1. Ta2GeSi3 in P4mm: HSE06 hybrid DFT elastic Debye temperature 554.1 K